First-principles data

compound; symmetry; system; theory; remark; electron effective mass [m_e]; observed
PbZrO2Br2; P4mm, #99; -; PBE+D3(BJ); -; 1.22; -
Hf3Se5S; -; sheet, +1.6% biaxial strain in its plane; DFT (PBE); -; 0.39; -
Sn2GeSiO8; Cmm2, #35; -; DFT (PBE); -; 0.24; -
ScGa2AlO6; Cm, #8; (100)-plane biaxial strain: +0.75%; DFT (PBE); -; 0.34; -
Mg3CdZn2S6; P3m1, #156; -; DFT (PBEsol); -; 0.19; -
TaRuCN; R3m; -; DFT (PBEsol); doubtful: the gap is so narrow that the bands may be inverted; 0.57; -
Mg4SnSiO8; P3m1, #156; uniaxial [0001] strain of +1%; DFT-LDA; -; 0.42; -
Bi3As5O12; P1, #1; -; PBE+D3(BJ); -; 1.40; -
Mo3WS8; Imm2; +1.5% uniaxial strain along [001], other dimensions held; PBE+D3(BJ); doubtful; 0.61; -
Al2AsSb; P-4m2, #115; uniaxial [100] strain of -3%; DFT-LDA; -; 0.17; -
CsKSnCl6; F-43m, #216; -; DFT (PBE); -; 0.61; -
GeAl2O4; Fd-3m; -; DFT (PBEsol); -; 0.87; -
In3GaO6; R3, #146; (0001)-plane biaxial strain: +2%; r2SCAN meta-GGA; -; 0.18; -
CaCl2-type calcium bromide; Pnnm, #58; uniaxial [010] strain of -0.5%; DFT (PBEsol); -; 0.78; -
Cd2ZnTe3; Cm, #8; uniaxial [001] strain of -1%; DFT (PBE); -; 0.06; -
K3NbO8; I-42m, #121; (110)-plane biaxial strain: +2%; DFT (PBEsol); -; 2.22; -
tetragonal zirconium dioxide; -; uniaxial [001] strain of +1%; DFT (PBEsol); -; 0.78; -
T2-MgAl2C2; -; -; GLLB-SC; -; 0.39; -
CaIn2P2; P63/mmc, #194; -; DFT (PBEsol); -; 0.25; -
willemite-II silicon nitride; -; -; GFN1-xTB (tight binding); -; 0.76; Si3N4 (amorphous): electron mass 0.5 m_e (film, approximate value)
LiSbTe2; R3m, #160; -; DFT (PBE); -; 0.36; -
TiSi2O6; C2, #5; (100)-plane biaxial strain: +2%; DFT (PBE); doubtful; 4.70; -
Ga2Al2SbPAs2; Aem2; -; mBJ; -; 0.19; -
Ca3PCl3 perovskite; -; -; DFT-LDA; -; 0.45; -